{"formula": "aqueous [VF5(OH)]²⁻ ion", "case": "six-coordinate octahedral, total spin 1/2", "xc": "B3LYP-D4/C-PCM with 12 explicit outer waters", "mean bond length from V to F [Å]": 1.888, "mean bond length from V to hydroxide [Å]": 1.825, "number of hydrogen bonds donated to the outer waters": 1, "number of hydrogen bonds accepted from the outer waters": 7}